DFT results

Formula & Space group & Functional & Interband onset [eV] & Sunlight absorbed by an opaque piece [%] & Daylight through a 10 nm film [%] & Width of hyperbolic range [eV] & Mean interband ε2 from 800 to 2500 nm \\
\hline
TlAg2AsSe4 & I222 & r²SCAN+rVV10 & 1.05 & 68 & 49 & 0.00 & 1.1 \\